Calculations on Bi₃PtBa in Pmn2₁ with SevenNet-l3i5 (machine-learned potential) yield a min. optical phonon freq. at Γ (imag. as negative) of 11.17 cm^-1.

With PET-MAD-S 1.6 (machine-learned potential), we obtain for Sc5Se4S in Immm a min. optical phonon freq. at Γ (imag. as negative) of 70.51 cm^-1.

Calculations on BeZnTe2 in Cm with GGA-PBEsol yield a min. optical phonon freq. at Γ (imag. as negative) of 47.30 cm^-1.

Calculations on Al₂Cr₃WC₂ in P3m1 with GGA-PBEsol yield a min. optical phonon freq. at Γ (imag. as negative) of 83.25 cm^-1.

Calculations on Ba₂TeH₂ in I4/mmm with GGA-PBEsol yield a min. optical phonon freq. at Γ (imag. as negative) of 75.28 cm^-1.

Calculations on TaWGe in P-62m with PET-MAD-S 1.6 (machine-learned potential) yield a min. optical phonon freq. at Γ (imag. as negative) of 67.87 cm^-1.

Calculations on VCs₂Cl₄Br₂ in I4/mmm with MACE-MPA-0 (machine-learned potential) yield a min. optical phonon freq. at Γ (imag. as negative) of 26.53 cm^-1.

Calculations on Fr₂Te₃ in Cmc2₁ with GGA-PBEsol yield a min. optical phonon freq. at Γ (imag. as negative) of 25.60 cm^-1.